Crystal & System & Method & Remark & ⁹¹Zr quadrupole coupling constant C$_Q$ [MHz] \\
\hline
monoclinic ZrO$_2$ & complex formed by C on the O site and C on the O site (CO–CO), charge +1, spin 1/2, on the O site with 3 Zr at a mean 2.09 Å and the O site with 3 Zr at a mean 2.09 Å, about C1 symmetry, nucleus: Zr with 5 O at 2.09 to 2.20 Å and 2 C at 2.24 to 2.33 Å, 2.33 Å from the atom with the most spin & r2SCAN on HSE06 geometries & not checked against measurements & 33.0 \\